Calculated properties

CaWO4 (101) on a BAs (110) substrate by r²SCAN+rVV10 with HSE06 band edges => valence band step from BAs to CaWO4 -3.17 eV, conduction band step from BAs to CaWO4 0.656 eV
MoP (0001) on a Nb2AlC (0001) substrate, lattice match 2 by r²SCAN+rVV10 => interface separation energy 6.17 J m⁻², d_min (film–substrate) 2.90 Å, contact potential V_c -0.562 eV
Im-3m Na(100) on Pmmn Cu3Ge(001) by r²SCAN+rVV10 => interface separation energy 1.25 J m⁻², d_min (film–substrate) 2.71 Å, contact potential V_c -2.05 eV
GaP (110) on a ZnGeP2 (110) substrate by r²SCAN+rVV10 => interface separation energy 2.06 J m⁻², d_min (film–substrate) 2.32 Å, interfacial dipole -0.0729 eV
vertical PtSTe/ZrNCl heterostructure of monolayers by r²SCAN+rVV10 with HSE06 band edges (remark: unreliable, as it has next to no gap) => conduction band step from ZrNCl to PtSTe 0.670 eV
Ta2Se (001) on a ScPd3 (110) substrate by r²SCAN+rVV10 => interface separation energy 1.45 J m⁻², d_min (film–substrate) 2.37 Å, contact potential V_c -0.766 eV
Cd0.375Hg0.625Te/CdTe, pseudomorphic on Hg0.625Zn0.375Te(001) by HSE06 + SOC => conduction band step from Cd0.375Hg0.625Te to CdTe 0.753 eV, valence band step from CdTe to Cd0.375Hg0.625Te 0.309 eV, calculated band gap E_g of Cd0.375Hg0.625Te 0.179 eV, calculated band gap E_g of CdTe 1.24 eV
Y4Rh9Si5 in R-3m by r²SCAN => density 8.06 g/cm3, formation energy with respect to competing phases 27 meV atom⁻¹, cohesive energy per atom 6.01 eV per atom, DOS at E_F 0.43 per eV per atom
Sr2ZnN2 (001) on a Si (100) substrate by r²SCAN+rVV10 with HSE06 band edges => valence band step from Si to Sr2ZnN2 -0.141 eV, conduction band step from Si to Sr2ZnN2 0.364 eV
β-Ga1.75In0.25O3/β-Al0.5In0.25Ga1.25O3, pseudomorphic on β-Al0.25In0.25Ga1.5O3(010) by a dielectric-dependent hybrid + SOC (remark: this method failed a lab check: barrier for holes) => valence band step from β-Al0.5In0.25Ga1.25O3 to β-Ga1.75In0.25O3 -0.115 eV
IrP3 (100) contacted by Ca (100) by r²SCAN+rVV10 with HSE06 band edges (remark: this method failed a lab check: a barrier's change between two metals on one substrate) => Schottky barrier to the conduction band 1.06 eV, Schottky barrier to the valence band -0.364 eV
BaNiO3 (11-20) on a Ba2HfS4 (001) substrate by r²SCAN+rVV10 with HSE06 band edges => valence band step from Ba2HfS4 to BaNiO3 -2.16 eV, conduction band step from Ba2HfS4 to BaNiO3 -0.585 eV
Ag (110) on a ferroelectric orthorhombic ZrO2 (110) substrate, lattice match 2 by r²SCAN+rVV10 (remark: this method failed a lab check: work of separation) => interface separation energy 1.04 J m⁻²
amorphous Ga0.9Hf0.1O1.13N0.28 on GaN by r²SCAN with hybrid band edges (remark: a learned potential made the glass) => hole injection barrier 0.418 eV
Ni3C (01-12) on an Ag2BaS2 (0001) substrate by r²SCAN+rVV10 => d_min (film–substrate) 2.27 Å, interfacial dipole 0.934 eV
ZrIr3 (111) on a Mg2Sn (111) substrate by r²SCAN+rVV10 => d_min (film–substrate) 2.62 Å, interfacial dipole 1.77 eV